Computed values

Calculations on Mn3V2Si3O12 in Ia-3d with r²SCAN+U (remark: not an altermagnet) yield a spin polarisation of a current along its best direction of 0.00 %, a largest altermagnetic splitting of 0.00 eV and a mean altermagnetic splitting of 0.000 eV.